DFT results

Within ωB97M-V//ωB97X-D3(BJ), the gas-phase dissociation AlCl2(dmae)⁺ → AlCl(dmae)⁺ + Cl (dmae: 2-dimethylaminoethoxo) (remark: not checked against measurements) is found to have a reaction energy for dissociation at 0 K of 1.67 eV.
Within ωB97M-V//ωB97X-D3(BJ), the gas-phase dissociation HfCpCl3⁺ → HfCpCl2⁺ + Cl (remark: not checked against measurements) is found to have a reaction energy for dissociation at 0 K of 2.46 eV.
Within ωB97M-V//ωB97X-D3(BJ), TiO⁻ formation by gas-phase elimination of atomic Br from TiOBr⁻ (remark: not checked against measurements) is found to have a reaction energy for dissociation at 0 K of 4.26 eV.
Within ωB97M-V//ωB97X-D3(BJ), the dissociation of gaseous CoF(NH2)⁻ into CoF⁻ and NH2 (remark: not checked against measurements) is found to have a reaction energy for dissociation at 0 K of 3.49 eV.